[mBEEF] ZrNi2Si2 [I4/mmm, tetragonal], Mn substituting for Ni, sublattice concentration 1/10: electronic density of states near the Fermi level (within about 0.4 eV) = 0.529 states/eV per atom